First-principles data

- Ge impurity in the Si(001) surface at As chemical potential Δμ = −0.08 eV: LDA specific surface energy 0.487 J m-2, clearing chemical potential -0.933 eV, averaged surface stress 1.93 N/m, distance in Δμ to the closest phase boundary 0.85 eV, ΔE_seg -0.0146 eV